Simulation summary

Q: What does r2SCAN+SOC give for HfPtGe [Pnma] (remark: doubtful: it includes the strain energy of another functional's geometry)?
A: The E − E(F-43m) is 126.4 meV/atom.

Task: estimate the rSCAN result for HfAuIn [Cmcm] (remark: doubtful: it includes the strain energy of another functional's geometry).
Answer: E − E(F-43m) 114.6 meV/atom

Q: What does HSE06 give for TiPtSi [P63mc] (remark: doubtful: it includes the strain energy of another functional's geometry)?
A: The E − E(F-43m) is 54.01 meV/atom.